First-principles data

Task: estimate the r²SCAN shifted to the HSE06 gap result for Ca2GdBiO6 [#146].
Answer: ordinary refractive index at 589 nm 2.08 and real part of the refractive index for E ∥ c at 589 nm 2.04

Task: estimate the r²SCAN shifted to the HSE06 gap result for BaScIO6 [#149].
Answer: ordinary refractive index at 589 nm 1.84 and real part of the refractive index for E ∥ c at 589 nm 1.79

Task: estimate the r²SCAN shifted to the HSE06 gap result for Ra3Y4O9 [#155].
Answer: ordinary refractive index at 589 nm 1.98 and real part of the refractive index for E ∥ c at 589 nm 2.03

Task: estimate the r²SCAN+rVV10 shifted to the HSE06 gap result for C26H36Cd2N2S6 [#2].
Answer: refractive index for 589 nm light polarised at an angle of 48° to the b-axis 1.75, 589 nm refractive index along an indicatrix axis inclined at 24° to a 1.95 and principal index of refraction at λ = 589 nm with vibration direction 17° from c 2.03

Q: What does r²SCAN+rVV10 shifted to the HSE06 gap give for C10H10Cl2N6O [#2]?
A: The 589 nm refractive index along an indicatrix axis inclined at 26° to a is 1.72, the principal index of refraction at λ = 589 nm with vibration direction 14° from c is 1.82 and the refractive index for 589 nm light polarised at an angle of 46° to the b-axis is 1.95.

Task: estimate the r²SCAN+rVV10 shifted to the HSE06 gap result for V2O5 [#1].
Answer: 589 nm refractive index along an indicatrix axis inclined at 27° to a 2.02, refractive index for 589 nm light polarised at an angle of 25° to the b-axis 2.37 and principal index of refraction at λ = 589 nm with vibration direction 67° from c 2.53

Q: What does r²SCAN+U shifted to the HSE06 gap give for KNiFeF6 [P312]?
A: The ordinary refractive index at 589 nm is 1.48 and the real part of the refractive index for E ∥ c at 589 nm is 1.45.

Task: estimate the r²SCAN shifted to the HSE06 gap result for Ba2HfTiS6 [#166].
Answer: ordinary refractive index at 589 nm 3.29 and real part of the refractive index for E ∥ c at 589 nm 3.44

Task: estimate the r²SCAN shifted to the HSE06 gap result for CdReO4I [#12].
Answer: n_b(589 nm) 1.93, 589 nm refractive index along an indicatrix axis inclined at 60° to a 2.01 and principal index of refraction at λ = 589 nm with vibration direction 30° from c 2.05

Task: estimate the r²SCAN shifted to the HSE06 gap result for Tl2Rh2US6 [#12].
Answer: 589 nm refractive index along an indicatrix axis inclined at 21° to a 3.08, principal index of refraction at λ = 589 nm with vibration direction 29° from c 3.42 and refractive index for 589 nm light polarised at an angle of 25° to the b-axis 3.50

Q: What does r²SCAN shifted to the HSE06 gap give for CuMgO2 [I41/amd]?
A: The ordinary refractive index at 589 nm is 2.75 and the real part of the refractive index for E ∥ c at 589 nm is 1.87.

Task: estimate the r²SCAN shifted to the HSE06 gap result for CsBa2Ta3O10 [#123].
Answer: ordinary refractive index at 589 nm 2.02 and real part of the refractive index for E ∥ c at 589 nm 2.06